Simulation summary

| crystal | case | functional | remark | stable charge with the Fermi level at the VBM of 4H-SiC [e] | stable charge with the Fermi level at the CBM of 4H-SiC [e] |
|---|---|---|---|---|---|
| a C dangling bond (backed by three Si) near the interface of SiO2 on the polar faces of 4H-SiC (model 4) | 1.0 Å into the 4H-SiC from interface 2, the C face, (000-1), of 4H-SiC against SiO2 | HSE06 | one site in one model; shallow levels aren't counted | 0.00 | -1 |